Simulation summary

When cubic CoGaGe [No. 216] is calculated with PBEsol+DMFT, the largest lasting moment of a d shell in the paramagnet is 0.125 μB, the largest instantaneous moment of a d shell is 1.339 μB and the mass enhancement of the quasiparticles is 1.248.
When tetragonal VW₃Cr₄ [No. 123] is calculated with PBEsol+DMFT, the largest lasting moment of a d shell in the paramagnet is 0.163 μB, the largest instantaneous moment of a d shell is 1.891 μB and the mass enhancement of the quasiparticles is 1.186.
When Mn-site Zn (Zn_Mn) (site 2 of 2) in rhombohedral CrMn₃S₆ [No. 148] (sublattice concentration 1/9) is calculated with PBEsol+DMFT, the largest lasting moment of a d shell in the paramagnet is 4.153 μB and the largest instantaneous moment of a d shell is 4.246 μB.
We ran PBEsol+DMFT on Sn-site Mn (Mn_Sn) in tetragonal Sr₂SnO₄ [No. 138] (sublattice concentration 1/4) and found that its largest lasting moment of a d shell in the paramagnet is 2.981 μB and its largest instantaneous moment of a d shell is 3.179 μB.
We ran PBEsol+DMFT on Zr-site Ti (Ti_Zr) (8-fold site) in hexagonal Zr₅MnSb₃ [No. 193] (sublattice concentration 1/20) and found that its largest lasting moment of a d shell in the paramagnet is 3.072 μB and its largest instantaneous moment of a d shell is 3.352 μB.
We ran PBEsol+DMFT on Cr-site In (In_Cr) in tetragonal Cu₄CrSe₄ [No. 121] (sublattice concentration 1/4) and found that its largest lasting moment of a d shell in the paramagnet is 2.864 μB and its largest instantaneous moment of a d shell is 3.326 μB.
When a (1 0 0) slab of tetragonal LaRuFeSi₂ [No. 119] (film thickness 4.1 Å) is calculated with PBEsol+DMFT, the largest lasting moment of a d shell in the paramagnet is 1.548 μB and the largest instantaneous moment of a d shell is 2.138 μB.
We ran PBEsol+DMFT on Sc2CrH6 [Fm-3m] and found that its largest lasting moment of a d shell in the paramagnet is 0.000 μB and its largest instantaneous moment of a d shell is 1.624 μB.